Calculated properties

At the r2SCAN+U level, CrGeSbO6 (P42nm) shows an average on-site plus induced spin moment μ$_s$ per Cr of 3 Bohr magnetons.

At the r2SCAN level, H8 Na6 V1 (Fm-3m) shows an average on-site plus induced spin moment μ$_s$ per V of 3 Bohr magnetons.

According to r2SCAN+U, K$_2$CoCr$_4$O$_{14}$·2H$_2$O (P-1) has an average on-site plus induced spin moment μ$_s$ per Co of 3 Bohr magnetons.

At the r2SCAN level, Mn1 O4 Rh1 (I4$_1$md) shows an average on-site plus induced spin moment μ$_s$ per Mn of 2 Bohr magnetons.

At the r2SCAN level, La2 Mn1 Ni1 O6 (Fm-3m) shows an average on-site plus induced spin moment μ$_s$ per Ni of 1.77 Bohr magnetons and an average on-site plus induced spin moment μ$_s$ per Mn of 3.21 Bohr magnetons.

According to r2SCAN, Sn2 Ta3 Ti3 (R32) has an average on-site plus induced spin moment μ$_s$ per Ti of 0.66 Bohr magnetons.

At the r2SCAN+U level, Ca1 F1 Mg1 Mn1 O4 (C2/c) shows an average on-site plus induced spin moment μ$_s$ per Mn of 2 Bohr magnetons.

At the r2SCAN level, Co1 Pd1 Ti1 Zn1 (P4mm) shows an average on-site plus induced spin moment μ$_s$ per Co of 1.01 Bohr magnetons.

According to r2SCAN, Ca2MnO4 (I41/acd) has an average on-site plus induced spin moment μ$_s$ per Mn of 2.94 Bohr magnetons.

At the r2SCAN level, B2 Co3 Lu1 (P6/mmm) shows an average on-site plus induced spin moment μ$_s$ per Co of 0.36 Bohr magnetons.

At the r2SCAN+rVV10 level, Br5 Cl1 Fr2 Nb1 (I4mm) shows an average on-site plus induced spin moment μ$_s$ per Nb of 1 Bohr magnetons.

At the r2SCAN+U level, Sr2Mn2SnO8 (C2/m) shows an average on-site plus induced spin moment μ$_s$ per Mn of 3 Bohr magnetons.

According to r2SCAN+U, Bi2 Cu1 Mn1 O6 (C2/m) has an average on-site plus induced spin moment μ$_s$ per Cu of 1 Bohr magnetons and an average on-site plus induced spin moment μ$_s$ per Mn of 3 Bohr magnetons.

At the r2SCAN level, La2CoCuAu (Cmcm) shows an average on-site plus induced spin moment μ$_s$ per Co of 1.03 Bohr magnetons.

At the r2SCAN level, Fe1 N1 (F-43m) (remark: With all its spins parallel, the crystal lies 261 meV per spin above this order in r2SCAN, which is far less than in the model. So its spins don't follow the model, and none of these values can be relied on) shows an average on-site plus induced spin moment μ$_s$ per Fe of 3.79 Bohr magnetons.

According to r2SCAN, Gd2 O6 Se1 (I-42m) has an average on-site plus induced spin moment μ$_s$ per Gd of 7 Bohr magnetons.